When Au10SrBa (P6/mmm) is calculated with GGA-PBEsol (remark: doubtful: the cell and its end members may not have kept one structure), the BaAu5–SrAu5 mixing energy (P6/mmm endmembers as reference) is 1.183 meV per atom.